{"formula": "Ge1 O8 Ti3", "sg": "R3m", "case": "+1.2% biaxial strain in the (0001) plane", "xc": "GFN1-xTB (tight binding)", "remark": "doubtful", "electron effective mass m* [m_e]": 2.19}